Calculated properties

Al3BP3Sb (P3m1, #156) (at 6 GPa) was studied in DFT-r2SCAN (remark: doubtful: the k-mesh, or the interpolation on it, may be too coarse; without LO-TO splitting), where its highest phonon wavenumber at q = 0 (without LO–TO splitting) equals 573 cm-1.
Within DFT-r2SCAN, Ba3FeNb2O9 (P-3m1, #164) is found to have an atomic volume of 13.7 Å³ per atom.
Within DFT (LDA), B2 potassium hydride (+1.2% biaxial strain in the (001) plane) (remark: without LO-TO splitting) is found to have a highest phonon wavenumber at q = 0 (without LO–TO splitting) of 465 cm-1.
Within HSE03, Mn2FeSn (F-43m, #216) (remark: without LO-TO splitting) is found to have a highest phonon wavenumber at q = 0 (without LO–TO splitting) of 197 cm-1.